Computed values

transition-state theory on optB88-vdW//r²SCAN+rVV10 predicts that RuO4 adsorbed on a full inhibitor layer of octylphosphonic acid (bound by OctPO3H2 + OH* → PC8H18O3* + H2O; 4.1 per nm²), less one molecule per cell, on amorphous SiO2 with 4.1 OH per nm² (1.45 nm² cell) (remark: not checked against measurements; one patch of a glass that a learned potential made; the reference layer relaxed to a lower form; the slab has a lower form; with estimated vibrations) has an activation energy for molecular desorption from the Arrhenius equation at 250 °C of 0.48 eV, a log10(k_des/s⁻¹) for molecular desorption at 150 °C of 9.7, a log10(k_des/s⁻¹) for molecular desorption at 250 °C of 10.8 and a log10(k_des/s⁻¹) for molecular desorption at 350 °C of 11.5.